Computed values

According to r2SCAN+rVV10, monoclinic Y7ScO12 in C2/c, No. 15 has an elongation of the equilibrium shape of 1.01, a flatness of the equilibrium shape of 1.01, a share of the equilibrium shape on its main form of face of 50 %, a mean surface energy of the equilibrium shape of 1.22 J/m², a formation energy of a 5 nm particle of -3.753 eV per atom and a sphericity of the equilibrium shape of 0.85. According to r²SCAN, hexagonal Hf5Tl2B8 in P-6m2, No. 187 has an elongation of the equilibrium shape of 1, a share of the equilibrium shape on its main form of face of 84 % and a mean surface energy of the equilibrium shape of 0.58 J/m². According to r²SCAN, La2O in P4/mmm has an elongation of the equilibrium shape of 1.11, a flatness of the equilibrium shape of 1, a share of the equilibrium shape on its main form of face of 32 %, a mean surface energy of the equilibrium shape of 0.78 J/m², a formation energy of a 5 nm particle of -1.863 eV per atom and a sphericity of the equilibrium shape of 0.94. According to r²SCAN, Hf5In2B8 in Immm has an elongation of the equilibrium shape of 1.06, a flatness of the equilibrium shape of 6.7, a share of the equilibrium shape on its main form of face of 77 %, a mean surface energy of the equilibrium shape of 0.79 J/m², a formation energy of a 5 nm particle of -0.681 eV per atom and a sphericity of the equilibrium shape of 0.54. At the r²SCAN level, triclinic Hf8O15F2 in P-1, No. 2 shows an elongation of the equilibrium shape of 1.03, a flatness of the equilibrium shape of 1.55, a share of the equilibrium shape on its main form of face of 29 %, a mean surface energy of the equilibrium shape of 1.16 J/m², a formation energy of a 5 nm particle of -3.698 eV per atom and a sphericity of the equilibrium shape of 0.85. At the r2SCAN+rVV10 level, hexagonal strontium digermanide in P63mc, No. 186 shows an elongation of the equilibrium shape of 1.23, a flatness of the equilibrium shape of 1, a mean surface energy of the equilibrium shape of 0.92 J/m², a formation energy of a 5 nm particle of -0.394 eV per atom and a sphericity of the equilibrium shape of 0.96. According to r2SCAN+rVV10, monoclinic Hf8ON2 in C2/m, No. 12 has an elongation of the equilibrium shape of 1.03, a flatness of the equilibrium shape of 1.07, a share of the equilibrium shape on its main form of face of 16 %, a mean surface energy of the equilibrium shape of 2.39 J/m², a formation energy of a 5 nm particle of -0.994 eV per atom and a sphericity of the equilibrium shape of 0.95. According to r²SCAN, Hf4Ti3In2PbB6N2 in R-3m has an elongation of the equilibrium shape of 1, a flatness of the equilibrium shape of 28.37, a share of the equilibrium shape on its main form of face of 94 % and a sphericity of the equilibrium shape of 0.24.